Computed values

| Compound | Case | Method | Shortest F–Cu interatomic distance [Å] | Bader charge q_B of the F impurity [e] | Change in grain boundary normal expansion with respect to the clean boundary [Å] |
|---|---|---|---|---|---|
| F at the Σ11 (113)[1-10] symmetric tilt grain boundary in fcc Cu | substituting for Cu, 1.18 solute atoms per nm² | r2SCAN | 2.09 | -0.76 | -0.01 |